DFT results

With DFT (r2SCAN), we obtain for Al2PSb (space group R3m) (pressure: 8 GPa) a cell parameter a of 3.979 Å, a lattice constant c of 19.68 Å, a crystallographic density Dx of 3.817 g/cc, a ⟨dNN⟩ of 2.381 Å, a smallest first-neighbour distance of antimony of 2.521 Å and a longest Sb–neighbour distance in the first coordination sphere of 2.573 Å.

Calculations on Ni3Sn2Sb2 (space group C2/m) ((001)-plane biaxial strain: -1%) with PET-OMat-S (machine-learned potential) yield a cell volume per atom of 18 Å³ per atom.

With DFT-LDA, we obtain for tetragonal tungsten disilicide an electronic density of states near the Fermi level (within about 0.2 eV) of 0.094 states/eV per atom.

Calculations on W2S3Se (space group Pmn21) with PET-OMAD-S+D3(BJ) (machine-learned potential) yield a cell volume per atom of 17 Å³ per atom.